{"formula": "monoclinic Dy(OH)2Br", "sg": "P21/m, monoclinic", "xc": "r²SCAN+rVV10", "hole mass (at 4° from a) [m_e]": 0.64, "hole mass (along b) [m_e]": 3.1, "hole mass (at 4° from the normal to the ab plane) [m_e]": 8.2}
{"formula": "V5FeRu4", "sg": "P4/mmm", "xc": "DFT (r2SCAN)", "mean Bader basin volume (V) [Å³]": 9.6, "mean Bader basin volume (Fe) [Å³]": 13.7, "mean Bader basin volume (Ru) [Å³]": 17.6}
{"formula": "BiNiIn2O6", "sg": "R3", "xc": "r²SCAN+U", "nearest neighbours (Ni–O) [Å]": 2.11, "nearest neighbours (In–O) [Å]": 2.13, "nearest neighbours (Bi–O) [Å]": 2.20}
{"formula": "monoclinic Ni3Zn7", "sg": "C2/m, monoclinic", "xc": "DFT (r2SCAN)", "width of hyperbolic range [eV]": 0.00, "mean interband ε2 from 800 to 2500 nm": 20}